Simulation summary

DFT-LDA predicts that an α-In2Se3-type monolayer of Ga2Se3 at the transition state of uniform reversal with its dipole opposite to the polar form's (the polar form is taken with its fourfold metal below and sixfold above, in an applied vertical field D/ε0, positive upward, atoms held fixed) (remark: not checked against measurements) has an energy relative to the polar phase under an electric field of 2 V/nm of 74.48 meV per 5-atom cell.
GGA-PBEsol predicts that an α-In2Se3-type monolayer of Ga2S3 at the transition state of uniform reversal with its dipole opposite to the polar form's (the polar form is taken with its fourfold metal below and sixfold above, in an applied vertical field D/ε0, positive upward, atoms held fixed) (remark: not checked against measurements) has an energy relative to the polar phase under an electric field of 2 V/nm of 101.71 meV per 5-atom cell.